Calculated properties

Formula & System & Functional & Remark & Minimum segregation energy over all sites, relative to the most stable bulk Ru site (negative if bound) [eV] \\
\hline
titanium at a Σ7 (0001) twist boundary in hexagonal close-packed ruthenium & 0.75 solute atoms/nm² & r²SCAN & this method missed its lab check & -0.38 \\